Computed values

HSE06 predicts that Ca2LaGeN in P4/mmm, tetragonal has a calculated band-gap energy of 0.00 eV.